DFT results

Crystal & Symmetry & Case & Functional & Remark & Result \\
\hline
Cu$_{3}$In$_{2}$AlO$_{6}$ & C2/m, #12 & - & MACE-MPA-0 (machine-learned potential) & without LO-TO splitting & top optical phonon 680 cm-1 \\
silicon carbide (SiC) & Pmma, #51 & cell parameters taken from GeC & r2SCAN & - & density of states within about 0.2 eV of the Fermi level 0.132 states/eV per atom \\
Zr$_{2}$Nb$_{2}$CrC$_{5}$ & R$\bar{3}$m, #166 & - & PBEsol & doubtful & volume 11.1 Å³/atom \\
HfZrS$_{4}$ & P$\bar{3}$m1, #164 & uniaxially strained by -3% along [1$\bar{1}$00] & MACE-MPA-0+D3(BJ) (machine-learned potential) & - & energy relative to the unstrained cell 9.033 meV/atom; uniaxial stress, positive in tension -4.366 GPa \\